We ran DFT-r2SCAN on KMnN2 [Pnma] and found that its mass per unit volume is 3.40 g cm⁻³, its signed distance to the hull of all other phases (positive above) is 50 meV per atom, its cohesive energy is 3.76 eV/atom and its density of states at the Fermi level is 0.32 per eV per atom.

When copper metaphosphate (CuP2O6) [I4_122] is calculated with DFT-PBE, the mass per unit volume is 1.47 g cm⁻³ and the cohesive energy is 4.99 eV/atom.